Computed values

r²SCAN on HSE06 geometries run on quartz (SiO2) (#154), Ga on the Si site, charge +1, spin 1, about C1 symmetry, nucleus: O with 1 Si at 1.69 Å and 1 Ga at 1.93 Å, with the most spin, mean of 2 alike (remark: HSE06, which gave the structure, may spread the hole too far; in a test radical the isotropic part was over 25% off the all-electron value) finished: ¹⁷O A_iso = -38.1 MHz, ¹⁷O anisotropic hfi parameter (A∥ − a)/2 = -49.2 MHz
DD-PBE0 on HSE06 geometries run on m-HfO2, Fe at an interstitial site, charge +3, spin 3/2, about Ci symmetry, nucleus: O with 1 Fe at 1.84 Å and 3 Hf at 2.17 to 2.23 Å, 1.84 Å from the atom with the most spin, mean of 2 alike finished: ¹⁷O A_iso = -1.84 MHz, ¹⁷O anisotropic hfi parameter (A∥ − a)/2 = 2.62 MHz, e²qQ/h for ¹⁷O = -4.03 MHz, spin-up minus spin-down electron count in the atom's Voronoi cell = 0.008 electrons